- reaction Al(CH3CH(CH2)CH3)3Cl* + Cu* → Al(CH3CH(CH2)CH3)2Cl* + Cu(CH3CH(CH2)CH3)* on Al-terminated θ-CuAl2(001): harmonic transition-state theory on rev-vdW-DF2 (remark: this method missed its lab check on barriers; the saddle is only one stage's, and another may be higher; DFT didn't follow the whole path; the saddle is mainly another motion than the bond's breaking) log10 of the reverse rate coefficient in s⁻¹ per surface site at 300 °C, for unit coverages of the reacting species 5.2
- MoP (space group P-6m2), free-standing [0001] nanowire (d = 1.18 nm), periodic Mo12P12 cell of 24 atoms, current parallel to the wire, at 300 K: DFT (r2SCAN) (remark: not checked against measurements; another spin state competes) ballistic electrical conductance for a chemical potential shift of -0.2 eV 11.8 G₀, ballistic electrical conductance for a chemical potential shift of -0.1 eV 9.88 G₀, ballistic electrical conductance for a chemical potential shift of +0.1 eV 11.7 G₀, ballistic electrical conductance for a chemical potential shift of +0.2 eV 13.1 G₀
- the gas-phase dissociation CClBr2I → CClBr2 + I: r²SCAN-D4//ωB97X-D3(BJ) (remark: not checked against measurements) bond dissociation energy at 0 K 1.43 eV
- amorphous In-Ga-Zn oxide (In:Ga:Zn = 5:1:3), O atom (bonded to 1 In, 1 Ga and 2 Zn; 3.08 Å from the defect) at an O vacancy holding one H (charge -1; as H on metal; the missing O was bonded to 1 Ga and 2 Zn; nearest metals Zn at 2.0 Å, Zn at 2.0 Å, Ga at 2.1 Å, In at 2.6 Å and Ga at 3.3 Å): LAK on r²SCAN geometries (remark: such values missed their lab check; a learned potential made the glass; metals trap two of the electrons, and in HSE06 such forms are almost never as stable as charge +1) ¹⁷O quadrupolar coupling constant C_Q -4.37 MHz
- 4H-SiC (space group P63mc), vacancy of C next to interstitial H, 4H polytype, charge +3, on the C site with 4 Si at 1.89 Å, atom: Si with 3 C at 1.82 Å, 2.2 Å from the defect: HSE06 ΔSCF on r²SCAN geometries (remark: such values missed their lab check; the frozen core may make Si's shifts 10 to 20% too large) Si 2p XPS chemical shift vs. the equivalent site in the defect-free crystal 1.86 eV, ΔEB(Si 2p) relative to the perfect-crystal Si site average 1.88 eV
- methylated a-SiO2 representing SiOCH, with surface densities of 2.8 nm⁻² for Si-CH3 and 1.4 nm⁻² for OH, reaction [C4H12NSi]* + Ru(cymene)(chd) → [C4H12NSi]Ru(cymene)* + chd (Ru(cymene)(chd) = (1,3-cyclohexadiene)(p-cymene)ruthenium) at a full inhibitor layer of bis(dimethylamino)dimethylsilane (bound by SiMe2(NMe2)2 + H* → SiC4H12N* + C2H7N; 0.7 per nm²), lateral cell area 1.45 nm², under 10 Pa of gas: transition-state theory on ωB97M-V//r²SCAN+rVV10 (remark: not checked against measurements; from a constrained structure, not a true saddle; one patch of a glass that a learned potential made; the products lie above the transition state; the slab may have a lower form; the top may be a constrained point on the way into the layer; with estimated vibrations) log10 of the net turnover frequency in s⁻¹ at 150 °C, neglecting competing reactions -23.6, log10 of the net turnover frequency in s⁻¹ at 250 °C, neglecting competing reactions -19.1, log10 of the net turnover frequency in s⁻¹ at 350 °C, neglecting competing reactions -16.2
- a 6-atom Rh cluster on monolayer MoS2, unreacted with the surface: DFT-PBEsol (remark: the same calculation in r2SCAN+rVV10 missed its lab check; the flat form isn't level) energy of the heaped or upright form less the flat-lying form -0.39 eV
- amorphous oxide with a metal composition of In:Ga:Zn = 1:4:1, O atom (bonded to 1 In and 2 Ga at 1.84 to 2.21 Å), undefected host, quenched structure no. 1: LAK on r²SCAN geometries (remark: such values missed their lab check; a learned potential made the glass) ¹⁷O quadrupolar coupling constant C_Q 5.44 MHz
- isolated slab with 6 metal-atom layers built from bulk P21/c HfO2 in the (100) orientation, added O coverage of 1 per 27 Å² on each face, bound as peroxide: one-shot HSE06 on r²SCAN+rVV10 orbitals and geometries (remark: this method missed its lab check; the k-mesh can miss a band edge) ionisation energy I from bulk Ev at the face with higher E_vac 9.78 eV, ionization energy from the bulk VBM at the surface with the lower vacuum level 8.87 eV
- 2H-WS2 (space group P63/mmc), point defect Li_i: r²SCAN+rVV10 with HSE06 band edges + a hydrogenic model with r²SCAN's band mass (remark: a lower state may be missing) (+1/0) thermodynamic transition level above the valence band edge 1.50 eV, donor ionization energy (+1/0) 0.08 eV
- pristine Cu(111), (cyclopentadienyl)tris(dimethylamido)hafnium adsorbed on a full inhibitor layer of benzenethiol (bound by PhSH → C6H5S* + ½ H2; 5.4 per nm²), less one molecule per cell,, 1.48 nm² periodic slab model: rev-vdW-DF2//r²SCAN+rVV10 (remark: not checked against measurements) molecular ΔE_ads (negative for binding) -0.58 eV
- beta-Si3N4 (space group P63/m), Pt on Si's site, charge 0, atom: Si with 4 N at 1.71 to 1.81 Å, 3.5 Å from the defect: DFT (r2SCAN) ground-state Bader charge of Si 3.07 e, change in Si Bader charge relative to the perfect crystal -0.01 e